First-principles data

Formula  Symmetry  System  Theory  Result
tetragonal Mg3BN3  No. 123  -2.4% uniaxial strain along [001]  MS0  energy relative to the unstrained cell 5.711 meV/atom; uniaxial stress, positive in tension -6.890 GPa
monoclinic ordered Zn0.5Hg0.5O  No. 15  -1.5% biaxial strain in the (001) plane  r2SCAN meta-GGA  energy relative to the unstrained cell 2.396 meV/atom; mean in-plane stress, positive in tension -1.830 GPa